First-principles data

Formula; Case; Method; IAO net charge q(As) [e]; IAO charge of oxalate [e]; q_IAO(OH ligand) [e]; IAO partial charge on the oxo oxygen [e]; Partial charge on the most positive H atom from intrinsic atomic orbital analysis [e]
aqueous [AsO(C2O4)(OH)]²⁻; "distorted seesaw, singlet, ligand bound by 2 carboxyl O; ligand, in any protonation state: oxalate"; ωB97M-V/SMD//B3LYP-D4 with no outer waters; 1.28; -1.63; -0.52; -1.12; 0.378